{"compound": "benzotriazole adsorbed on dried amorphous SiO2, with strained, exposed Si and 1.4 free OH per nm²", "system": "molecularly adsorbed at 0.69 per nm²", "method": "r²SCAN+rVV10", "remark": "one small patch, and a learned potential made the glass; the surface is metastable, as it has a lower form", "Q_Bader(adsorbate), net [e]": 0.05, "adsorption-induced vacuum level shift [eV]": -1.66}
{"compound": "beryllium-doped ZrO2 in the polar Pca2_1 phase, Be on 3.12% of cation sites with compensating V_O on 1.56% of O sites", "system": "biaxially strained (0%) (111) film, one Zr31BeO63 special quasi-random supercell, monodomain state, direction 1 the long axis and direction 3 the polar axis, with P measured from fluorite", "method": "r²SCAN+rVV10", "remark": "not checked against measurements; functionals disagree widely", "substrate-clamped piezoelectric constant d33,f in the out-of-plane direction [pm/V]": -2.01}
{"compound": "reaction IrCp(CO)2(g) + 9/4 H2(g) → Ir(s) + 3/4 CpH(g) + 2 CO(g) + 5/4 CH4(g)", "method": "CCSD(T) with measured sublimation enthalpies", "reaction enthalpy at 298 K [eV]": -0.38}
{"compound": "vacancy left by removing one Si atom from the Si-terminated (110) surface of CrB-type YSi", "system": "most stable termination, unreconstructed", "method": "GGA-PBEsol", "remark": "the same calculation in r2SCAN missed its lab check on pure metals' adatoms; uses lower magnetic states in which it wasn't relaxed; this ideal face wouldn't be stable in equilibrium", "migration barrier parallel to [001] [eV]": 1.00, "activation energy Q for [001] diffusion, formation plus migration, at exact stoichiometry and 300 °C [eV]": 1.42}